Computed values

At the AM05 level, YPd2Sn (Fm-3m) (at 10 GPa) (remark: without LO-TO splitting) shows a highest zone-center phonon frequency of 198 cm-1.